First-principles data

formula & symmetry & functional & V/N [A^3/atom] \\
\hline
Ca2PdPtAu2Al4 & No. 38 & HSE06 & 19.8 \\